Calculations on H-type La2Si2O7 (P-1) (-1.5% uniaxial strain along [010]) with HSE06 yield a calculated Eg of 6.9 eV.
Calculations on RuRhCo6 (Pmm2) (under biaxial strain of -2% in the (001) plane) with PBEsol yield a largest Rh–ligand distance in the first coordination shell of 2.573 angstrom and a perpendicular strain ε⊥ along the (001) normal of 1.574 %.
Calculations on ZnSc2SnO6 (R3) with r2SCAN yield a calculated Eg of 3.7 eV.
Calculations on Mn5Co6Ge (Immm) (+1% uniaxial strain parallel to [001]) with PBEsol yield a lattice parameter along the a axis of 3.976 angstrom, a unit-cell parameter b of 5.611 angstrom, a c-axis lattice parameter of 12.07 angstrom, a crystallographic density Dx of 8.642 g/cm³, an average nearest-neighbor distance ⟨dNN⟩ of 2.430 angstrom and a minimum first-shell distance around Co of 2.425 angstrom.
Calculations on MnCoPd2Ge8 (I4mm) with PBEsol (remark: not the ground state) yield a DOS near EF (about ±0.4 eV) of 0.516 states/eV per atom, a spin polarization ratio near the Fermi energy of -3.14 % and a maximum spin magnetic moment on a single atom of 2.193 μ_B.
Calculations on Co4Ga3Ge (R3) with PBEsol yield a formation enthalpy of -0.3 eV per atom.
With PBEsol, we obtain for Ta2MnFeIr2Al2 (P-4m2) a formation enthalpy of -0.6 eV per atom.
Calculations on Co2Se3 (P21/m) with r2SCAN yield a volume per atom of 17 A^3/atom.